Calculated properties

## Al4Ba (I4/mmm), silicon atom occupying an aluminum lattice site (5-fold site), 1 in 20
PET-MAD-S 1.6 (machine-learned potential) results
energy of substitution: -0.1 eV